DFT results

| crystal | case | theory | remark | non-dissociative adsorption energy (negative if bound) [eV] |
|---|---|---|---|---|
| a-SiO$_{2}$ with an OH site density of 4.1 sites/nm² | (cyclopentadienyl)tris(dimethylamido)hafnium adsorbed on a full inhibitor layer of acetic acid (bound by AcOH + OH* → C2H3O2* + H2O; 3.4 per nm²), cell footprint 1.45 nm² | ωB97M-V//r2SCAN+rVV10 | not checked against measurements; one patch of a glass that a learned potential made; the slab has a lower form | -0.87 |
| a-Al$_{2}$O$_{3}$ with an OH site density of 7.2 sites/nm² | WCl5 adsorbed on a full inhibitor layer of acetylacetone (enol) (bound by Hacac + OH* → C5H7O2* + H2O; 3.6 per nm²), less one molecule per cell,, cell footprint 1.11 nm² | r2SCAN+rVV10 | not checked against measurements; one patch of a glass that a learned potential made; the slab has a lower form | -1.31 |
| clean (111) facet of Cu | HfCl4 adsorbed on a full inhibitor layer of 1,2,4-triazole (bound by triazole → C2H2N3* + ½ H2; 5.4 per nm²), less one molecule per cell,, cell footprint 1.48 nm² | optB88-vdW//r2SCAN+rVV10 | not checked against measurements; the inhibitors move aside, over an unknown barrier | -1.69 |
| hydroxylated monoclinic ZrO2(-111), with 4.5 bridging OH per nm² | tricarbonyl(2,3-dimethylbutadiene)ruthenium adsorbed, 1.33 nm² cell | ωB97M-V//r2SCAN+rVV10 | not checked against measurements | -1.02 |
| bare TiN(100) slab | RuO4 adsorbed on a full inhibitor layer of ethanethiol (bound by EtSH → C2H5S* + ½ H2; 5.0 per nm²), cell footprint 1.78 nm² | optB88-vdW//r2SCAN+rVV10 | not checked against measurements; the adsorbed precursor is ionized, so this holds only at about one per cell | -0.74 |
| a-HfO$_{2}$ with an OH site density of 6.7 sites/nm² | bis(cyclopentadienyl)dimethylhafnium adsorbed on a full inhibitor layer of acetic acid (bound by AcOH + OH* → C2H3O2* + H2O; 6.7 per nm²), cell footprint 1.19 nm² | r2SCAN+rVV10 | not checked against measurements; one patch of a glass that a learned potential made | -0.82 |
| clean (110) facet of W | bis(ethylbenzene)molybdenum adsorbed on a full inhibitor layer of butanal (bound by butanal → C4H7O* + ½ H2; 4.0 per nm²), less one molecule per cell,, cell footprint 1.48 nm² | r2SCAN+rVV10 | not checked against measurements | -1.12 |
| H/Ge(100)-(2×1) at one H per dimer atom | Ge2H6 adsorbed, cell footprint 1.28 nm² | rev-vdW-DF2//r2SCAN+rVV10 | not checked against measurements | -0.34 |